Calculated properties

HSE06 gives tetragonal barium gold indium oxide Ba₂AuInO₄ (space group P4/mmm) a computed VBM–CBM gap of 2.80 eV.

evGW0@r²SCAN gives monoclinic lanthanum zirconium oxide La₂Zr₂O₇ (space group C2/m) a computed VBM–CBM gap of 5.79 eV.

r²SCAN50 gives CsErS2 (space group R-3m) a computed VBM–CBM gap of 5.40 eV.

HSE06 predicts that CuGeSbTe (space group R3m) (on the lattice of CuGeAsTe) has a computed VBM–CBM gap of 0.00 eV.

HSE06 gives ScRuCoIn (space group F-43m) a computed VBM–CBM gap of 0.00 eV.

TASK gives triclinic AsHRb (space group P-1) a computed VBM–CBM gap of 1.71 eV.

SOGGA11 predicts that GeSiC2 (space group R3m) (+1% uniaxial strain along [0001], other dimensions held) has a computed VBM–CBM gap of 0.00 eV.

HSE06 predicts that NaLi2PBr6 (space group R-3) has a computed VBM–CBM gap of 3.62 eV.